Calculated properties

[one-shot HSE06 on r2SCAN+rVV10 orbitals and geometries] freestanding (101)-oriented tetragonal ZrO2 (P42/nmc) thin film with a thickness of 6 cation layers, indexed on a 3.6 × 3.6 × 5.2 Å cell, with 2 H2O taken up on each face, doped with 1 Ge for Zr per 45 Å² cell, dopants in the outermost cation layer (remark: not checked against measurements): energy of solution of germanium from rutile GeO2, forming monoclinic ZrO2 = -0.107 eV per Ge